First-principles data

| Crystal | Symmetry | System | Functional | Result |
|---|---|---|---|---|
| Au2KCs3Br2 | P4/mmm, no. 123 | - | HSE06 | theoretical minimum vertical gap between the valence and conduction bands 1.55 eV; theoretical energy gap including spin-orbit interaction 0.51 eV |
| CrCuO4 | Cmcm, no. 63 | (0 2 1) face | r²SCAN+U | surface energy per unit area 0.45 J m-2 |